[r2SCAN meta-GGA] SrSnO (P4/mmm): magnetic moment per atom = 0.0 Bohr magnetons per atom
[r2SCAN+U] MgMnO2 (R-3m): formation energy = -2.5 eV per atom
[r2SCAN meta-GGA] FePt2Cu (P4/mmm): modulus of elasticity in shear = 87 GPa, Young's modulus E = 231 GPa
[DFT (PBEsol)] Hg2CdSe2 (R-3m): mean atomic volume = 25 Å³/atom
[r2SCAN+U] Sr3VO5 (Pcca) (remark: the magnetic order is undecided): magnetic moment per atom = 0.0 Bohr magnetons per atom
[r2SCAN+U] CaAg2VO4 (P-1): mean atomic volume = 15 Å³/atom
[r2SCAN+rVV10] MgSiCO5 (Pmmn): magnetic moment per atom = 0.0 Bohr magnetons per atom
[r2SCAN meta-GGA] Cd7Cr22S40 (C2), (20-1) surface plane: surface formation energy = 0.8 J/m²
[r2SCAN meta-GGA] CrRu3Al2 (P-3m1), (11-20) surface plane: surface formation energy = 2.5 J/m²
[r2SCAN meta-GGA] Mo6Co5Si7 (C2/m): crystallographic density D_x = 8.13 g/cc, E_compound − E_competing phases = 22 meV/atom, E_coh = 5.42 eV per atom, DOS at E_F = 0.58 per eV per atom
[r2SCAN+rVV10] BaCl2 (R-3m): modulus of elasticity in shear = 6 GPa, Young's modulus E = 16 GPa
[r2SCAN meta-GGA] MgGa2O2 (P-3m1): crystallographic density D_x = 4.80 g/cc, E_compound − E_competing phases = 280 meV/atom, E_coh = 4.24 eV per atom, DOS at E_F = 0.12 per eV per atom
[r2SCAN+U] NiCoIr2O6 (Pmmm): crystallographic density D_x = 9.56 g/cc, E_compound − E_competing phases = 55 meV/atom, DOS at E_F = 0.25 per eV per atom
[r2SCAN meta-GGA] SmAsS (Pnma) (remark: 4f levels left out): calculated energy band gap = 0.0 eV
[r2SCAN meta-GGA] BaMg2In2N4 (C2/m): formation energy = -0.5 eV per atom
[r2SCAN meta-GGA] NaFe3Ni4Sb4 (P-43m): crystallographic density D_x = 7.34 g/cc, E_compound − E_competing phases = 134 meV/atom, E_coh = 3.75 eV per atom, DOS at E_F = 0.46 per eV per atom
[r2SCAN+rVV10] NiHf2GeTe5 (P-3m1): crystallographic density D_x = 7.54 g/cc, E_compound − E_competing phases = 74 meV/atom, E_coh = 4.53 eV per atom, DOS at E_F = 0.20 per eV per atom
[HSE06+D3] MgGeO2(OH)2 (Cm): calculated energy band gap = 5.6 eV
[r2SCAN+rVV10] ZnIn2Te4 (I-4): magnetic moment per atom = 0.0 Bohr magnetons per atom
[r2SCAN meta-GGA] ZrTiO4 (P2/c): mean atomic volume = 13 Å³/atom
[r2SCAN+rVV10] Ta4SnAs5 (C2/m): mean atomic volume = 19 Å³/atom
[r2SCAN+U] α-CoSO4: K_0 = 82 GPa
[r2SCAN meta-GGA] Li4Hg2O3 (P4/mmm), (101) surface: surface formation energy = 0.4 J/m²
[r2SCAN meta-GGA] V8WGe (P2/m), (100) surface plane: workfunction = 3.8 eV